Computed values

DFT (PBEsol) run on K₂RuF₆ [P3̄m1, No. 164], neutral O interstitial (Oᵢ), 27-atom supercell finished: DOS within ~0.4 eV of EF = 0.406 states/eV per atom, spin polarization P close to the Fermi level = -62.08 %, net spin magnetisation per cell = 5.204 μ_B, largest single-site spin moment (m_max) = 1.369 μ_B
DFT (PBEsol) run on K₂TaRuO₆ [Fm3̄m, No. 225], Ti incorporated on the Ta sublattice (Ti_{Ta}), substituted fraction x = 1/4 (remark: not the ground state; doubtful) finished: DOS within ~0.4 eV of EF = 0.428 states/eV per atom, spin polarization P close to the Fermi level = 12.92 %, net spin magnetisation per cell = 4.247 μ_B, largest single-site spin moment (m_max) = 0.831 μ_B
DFT (LDA) run on NbW₂MoB₄ [Amm2, No. 38], neutral vacant W site (Va_{W}), 24-atom supercell (remark: doubtful: the average over energy may be far from the value at the Fermi level itself, and can even change the other way) finished: DOS within ~0.4 eV of EF = 0.354 states/eV per atom
GAM run on Pt₄Zn₃Ga [C2/m, No. 12] finished: DOS within ~0.4 eV of EF = 0.227 states/eV per atom
DFT (PBEsol) run on La8P3NS3 [R-3m], As substituting for P, 1 in 6 finished: DOS within ~0.4 eV of EF = 0.615 states/eV per atom
DFT (PBEsol) run on LaZnAl [Pnma, No. 62], neutral vacant Al site (Va_{Al}), 24-atom supercell finished: DOS within ~0.4 eV of EF = 0.670 states/eV per atom
DFT (PBEsol) run on Ca₂Ta₂₅C₂₇ [R3̄m, No. 166], long dopant–dopant distance finished: DOS within ~0.4 eV of EF = 0.293 states/eV per atom
vdW-DF-cx run on Mg₃Ir₂Cu [C2/m, No. 12] finished: DOS within ~0.4 eV of EF = 0.289 states/eV per atom
DFT (PBEsol) run on HfNbCuSi2 [C2/m], W substituting for Nb, 1 in 6 finished: DOS within ~0.4 eV of EF = 0.308 states/eV per atom
DFT (r2SCAN) run on La3PdIn11 [P4/mmm], neutral In vacancy (site 3 of 4), 30-atom cell finished: DOS within ~0.4 eV of EF = 0.432 states/eV per atom
rMS-RPBEl run on AgAl [Fd-3m], In substituting for Al, 1 in 16 finished: DOS within ~0.4 eV of EF = 0.340 states/eV per atom
rMS-RPBEl run on Ru₃Rh₂Co₇ [P3m1, No. 156] finished: DOS within ~0.4 eV of EF = 1.006 states/eV per atom, spin polarization P close to the Fermi level = -16.59 %, largest single-site spin moment (m_max) = 1.895 μ_B